DFT results

Formula	Symmetry	Case	Method	Remark	Nearest-neighbour Cr–F distance, charge state +2 [Å]	Magnitude of the Cr displacement from its lattice site for defect charge +2 [Å]	Nearest-neighbour Cr–F distance, charge state +1 [Å]	Magnitude of the Cr displacement from its lattice site for defect charge +1 [Å]	Nearest-neighbour Cr–F distance, charge state 0 [Å]	Magnitude of the Cr displacement from its lattice site for defect charge 0 [Å]
rutile magnesium fluoride	P42/mnm, #136	Cr-on-Mg substitution	DD-RSH-CAM	this charge state isn't settled	1.78	0.00	1.90	0.00	2.00	0.00